Calculated properties

We ran r2SCAN on palmierite-type Ba3Nb2O8 (R-3m) and found that its magnetic moment is 0.0 μ_B/atom.
We ran a dielectric-dependent hybrid with spin–orbit coupling on the β-AlGaO3/β-Ga0.5Al1.5O3 heterojunction, pseudomorphic on β-Ga0.5Al1.5O3(010) (remark: this method failed a lab check: barrier for holes) and found that its VBM of β-AlGaO3 relative to β-Ga0.5Al1.5O3 is 0.143 eV.
When 1L platinum diselenide supported on dicalcium nitride is calculated with r2SCAN+rVV10 (remark: the sheet didn't stay whole), the ideal work of separation (unrelaxed) is 2.08 J/m², the interfacial spacing is 2.44 Å, the contact work function is 3.59 eV and the vacuum-level shift ΔE_vac upon sheet adsorption is 1.15 eV.
We ran r2SCAN+rVV10 with HSE06 band edges on Y(0001) on YF3(001) (β-YF3 structure) and found that its electron injection barrier is 2.66 eV.
We ran r2SCAN+rVV10 on Fd-3m La2Zr2O7(110) on P21/c Ba2TiO4(10-1) and found that its W_sep is 0.989 J/m², its smallest cross-interface atomic separation is 2.05 Å and its interface dipole potential step ΔV is 0.761 eV.
We ran r2SCAN+rVV10 on a niobium diselenide (0001)/copper dialuminide (101) junction and found that its W_sep is 1.27 J/m², its smallest cross-interface atomic separation is 2.39 Å and its work function of NbSe₂ minus that of CuAl₂ is 1.12 eV.
When the Be₂RuNi₂Zr(021) surface (Cmmm) (treated as non-magnetic) is calculated with r2SCAN, the work function φ is 4.3 eV.
We ran r2SCAN+rVV10 on an iridium oxide (100)/magnesium tantalate (100) junction (remark: this method failed a lab check: work of separation) and found that its W_sep is 1.44 J/m².
When CdBaPF (P4/nmm) is calculated with HSE06 (remark: or more), the HSE06 hole effective mass along the heaviest direction is 50 mₑ.
When TlGa3O6 (Pna21) is calculated with r2SCAN+rVV10, the shear modulus is 53 GPa and the Young modulus is 144 GPa.
When a tin dioxide (110)/InGaO₃(101̄2) junction is calculated with r2SCAN+rVV10, the W_sep is 2.36 J/m², the smallest cross-interface atomic separation is 1.99 Å and the interface dipole potential step ΔV is -0.658 eV.
We ran r2SCAN+rVV10 on a copper(111)/germanium(111) junction, lattice match 2 (remark: this method failed a lab check: work of separation) and found that its W_sep is 2.44 J/m².
We ran r2SCAN+rVV10 on Al₃InN₄ (Pmn2₁) and found that its average volume per atom is 11 Å³ per atom.
We ran r2SCAN+rVV10 on a platinum monogermanide (001)/lithium fluoride (100) junction (remark: this method failed a lab check: work of separation) and found that its W_sep is 0.262 J/m².
We ran r2SCAN+rVV10 with HSE06 band edges on Fm-3m Ar(100) on Fm-3m PbS(100) and found that its VBM of Ar relative to PbS is -6.58 eV and its CBM of Ar relative to PbS is 3.38 eV.
When a platinum diselenide (0001)/scandium oxide (110) junction is calculated with r2SCAN+rVV10 (remark: this method failed a lab check: work of separation), the W_sep is 0.464 J/m².